Computed values

GeSb$_3$Te$_7$Y (P3m1) / GGA-PBEsol / electron effective mass: 0.28 m_e
LiH2OCl (Cmcm) / PBEsol+D3 / electron effective mass: 0.45 m_e
Li5AgTe3 (P-62m) / r²SCAN / electron effective mass: 0.54 m_e
S$_2$SeZn$_3$ (P3m1) / GGA-PBE / electron effective mass: 0.14 m_e